First-principles data

According to PBEsol, Ge substituting for N (6-fold site) in ZnHfN2 (space group P3m1) (1 in 18) has a total magnetization of the cell of 1 μB and a largest local magnetic moment (spin contribution) of 0.226 μB.
According to HISS, the (100) surface of orthorhombic Rh₅Ge₂Si (space group Pbam) (13.4 Å thick) (remark: doubtful: it includes the strain energy of another functional's geometry) has a surface formation energy of 1.92 J/m².
According to LDA, monoclinic CaLi₄AsP (space group P2/m) (remark: doubtful: it includes the strain energy of another functional's geometry) has a formation enthalpy of -0.92 eV/atom.
At the HSE06 level, the (100) surface of tetragonal NbAsO₅ (space group P4/n) (6.6 Å thick) shows an ionization potential (IP) of 9.27 eV.
According to PET-OMat-S (machine-learned potential), CaFe2SiP (space group I4mm) (remark: without LO-TO splitting) has a highest phonon wavenumber at q = 0 (without LO–TO splitting) of 414 1/cm.
According to r2SCAN, V_Te (q = 0) (site 3 of 3) in monoclinic Ba₂GaTe₄ (space group P2₁/m) (periodic cell with 28 atoms) has a mean outward displacement of first-shell atoms from the defect site of 0.330 Å and a largest displacement of a host atom of 0.605 Å.
At the LDA level, tetragonal K₃PtH₅ (space group P4/mbm) shows a theoretical widest gap in the density of states around E_F of 2.823 eV and a theoretical HOMO-LUMO gap of 2.823 eV.
According to PBEsol, Ti_Ta (q = 0) (next to 5 Si, 4 Ta and 6 Ti) in orthorhombic Ti₅Ta₅Si₆ (space group Amm2) (relative to the pure elements, supercell of 32 atoms) has an E_f of -0.30 eV.
According to PBEsol, a neutral Na-on-Zr antisite in NaCuZr2F11 (space group P-1) (30-atom cell, from the pure elements) has an E_f of 12.97 eV.
At the r2SCAN level, tetragonal Ca₂Ru₂BC (space group P4mm) shows an electronic DOS in a window of about ±0.4 eV centered on the Fermi energy of 0.620 states/eV per atom, an arithmetic mean of the Voigt and Reuss shear moduli of 31.60 GPa, a Hill Young's modulus E_H of 72.04 GPa, an enthalpy of mixing ΔH_mix from the P4/nmm end members CaRuB and CaRuC of -4.209 meV atom⁻¹, an aggregate compressional wave velocity V_P of 4.211 km/s and an isotropic aggregate V_S of 2.725 km/s.
At the r2SCAN level, Ga substituting for Ge in Ag2CdGeSe3Te (space group Cm) (1 in 4) shows a lattice parameter a of 8.596 Å, a b of 8.306 Å, a lattice constant c of 7.497 Å, an average distance from the impurity site to the 4 nearest atoms of 2.467 Å and a ΔV/V (per-atom volumes) of -0.337 %.
According to DD-RSH-CAM, Ni_Ge in beta-Ge₃N₄ (space group P6₃/m) (1 in every 18 substituted) (remark: doubtful) has a theoretical widest gap in the density of states around E_F of 2.414 eV.
According to r2SCAN, Cd_Ag (11-fold site) in hexagonal YAg₆Al₄ (space group P6̄m2) (1 in every 18 substituted) has an electronic DOS in a window of about ±0.4 eV centered on the Fermi energy of 0.290 states/eV per atom.
According to HSE06, the (101) surface of tetragonal Zr₄AuAg (space group P4/mmm) (12.5 Å thick) has an E_vac − E_F of 3.14 eV.
At the PBEsol level, Si substituting for Ga in Cu2InGaTe4 (space group I-42m) (1 in 4) shows a substitutional energy of 1.37 eV.
According to PBEsol, Sb_As (site 1 of 2) in monoclinic B₅N₃As₂ (space group Cm) (1 in every 6 substituted) has an electronic DOS in a window of about ±0.4 eV centered on the Fermi energy of 0.073 states/eV per atom.
At the HSE12 level, the (112̄0) surface of rhombohedral MgSnF₆ (space group R3̄) (13.3 Å thick) shows an ionization potential (IP) of 11.65 eV.
At the AM05 level, Ti4AlC3 (space group P63/mmc) shows an electronic DOS in a window of about ±0.4 eV centered on the Fermi energy of 0.291 states/eV per atom.
According to r2SCAN+D3(BJ), rhombohedral NbW₃S₈ (space group R3̄m) has a formation enthalpy of -0.82 eV/atom.
According to r2SCAN, Mo_Al in B2 RuAl (space group Pm3̄m) (1 in every 16 substituted) has a lattice parameter a of 2.990 Å, an average distance from the impurity site to the 8 nearest atoms of 2.589 Å and a ΔV/V (per-atom volumes) of 0.746 %.
At the r2SCAN level, a sheet of WSnS2Te2 (space group Cm) (1 layer) (remark: doubtful) shows an E_vac − E_F of 5.33 eV.
At the SevenNet-0+D3(BJ) (machine-learned potential) level, orthorhombic CdTe (space group Pnma) (remark: doubtful: it relaxed to a cell whose proportions differ from the given one's by over 8%) shows a formation enthalpy of -0.32 eV/atom. Measurements on CdTe (zincblende, F-43m) find a formation enthalpy of -22.1 kcal/mol.
At the PBEsol level, the (001) surface of orthorhombic Nb₆Mo₅Co (space group Immm) (6.7 Å thick) shows a surface formation energy of 3.03 J/m².
According to HSE06, Ru2Si (space group C2/m) has an electronic DOS in a window of about ±0.2 eV centered on the Fermi energy of 0.440 states/eV per atom.
At the optB88-vdW level, a neutral Mo vacancy (site 1 of 2) in WMo4N5 (space group P-6m2) (40-atom cell, from the pure elements) (remark: doubtful: it includes the strain energy of another functional's geometry) shows an E_f of -0.24 eV.
At the HSE03 level, a (100) thin film of Ta₆Ru₅Rh (thickness ≈ 12 Å, indexed as {110} in the underlying tetragonal cell, Fe substituted for the outermost Ru) shows a net spin moment of 0.26 Bohr magnetons per atom.
At the HSE06 level, the (001) surface of monoclinic Y₄RhNi (space group C2/c) (5.0 Å thick) shows a theoretical E_g of 0.00 eV.
At the rVV10 level, an isolated sheet of orthorhombic YFBr₂ (space group Immm) (layer count 1) shows an ionization potential (IP) of 7.44 eV.
According to HSE06, the (11-20) surface of BaBePH (space group P3m1) (6.0 Å film) has a theoretical E_g (direct) of 2.106 eV.
At the SevenNet-0 (machine-learned potential) level, the (010) surface of NbCuTe2 (space group P21/m) (3.8 Å film) shows a surface formation energy of 0.31 J/m².
According to r2SCAN, the (110) surface of cubic BaMg₃ (space group Fm3̄m) (5.5 Å thick) has a surface formation energy of 0.44 J/m².
According to LDA, rhombohedral ScGeBiTe₄ (space group R3m) has a m_e* of 0.45 mₑ.